Simulation summary

Formula & Symmetry & System & Method & Remark & Electron affinity (EA) [eV] \\
\hline
LiYbO₂ & - & thin film exposing the (001) face, about 7 Å thick, with Y for the outermost Yb & DFT-HSE06 & doubtful; 4f levels left out & 1.08 \\
trigonal InGeO₃(10-10) surface & P-31m & 4.6 Å film & DFT-PBEsol & - & 4.35 \\
ScOBr & - & Zr substituting for Sc in a sheet, 1 in 8 & DFT-r2SCAN & doubtful & 3.68 \\
ordered ZrSe₁.₅Te₀.₅ & - & ultrathin sheet & DFT-HSE06 & - & 4.88 \\
Ca₂MnO₄ & - & thin film exposing the (010) face, about 14 Å thick (on the ordered crystal's own axes), with Mg for the outermost Ca & DFT-PBEsol & - & 4.61 \\
rhombohedral NiGeO₃(11-20) surface & R-3 & 4.9 Å film & DFT-HSE06 & - & 4.65 \\
hexagonal MgCdZnSe₃(10-10) surface & P6₃mc & 3.6 Å film & DFT-PBEsol & - & 3.54 \\
trigonal ordered Mg₀.₅Zn₀.₅S(11-20) surface & P3m1 & 3.9 Å film & PBEsol+D3 & - & 3.20 \\
CsLiPbSe2 & C2/m & (100) surface, 7.6 Å film & DFT (LDA) & - & 2.65 \\
monoclinic LaAuS₂(010) surface & C2/m & 9.2 Å film & DFT-PBEsol & - & 3.73 \\
rhombohedral CdIn₄As₄Se(11-20) surface & R3m & 8.6 Å film & DFT-r2SCAN & - & 4.06 \\
orthorhombic Ca₂CdAsSb(100) surface & Cmc2₁ & 6.6 Å film & DFT-HSE06 & - & 3.60 \\
monoclinic InGa₂Te₃ & C2/m & ultrathin sheet, 2 layers & DFT (LDA) & - & 4.07 \\
monoclinic BiIn₃Sb₂Te₉ & Cm & ultrathin sheet, 1 layer & rev-vdW-DF2 & doubtful & 4.89 \\
monoclinic Pb₅CdS₆(010) surface & C2/m & 12.3 Å film & SCAN & - & 3.18 \\
tetragonal ordered Cd₀.₄Hg₀.₄Zn₀.₂Te(100) surface & I-4m2 & 9.1 Å film & DFT-HSE06 & - & 3.90 \\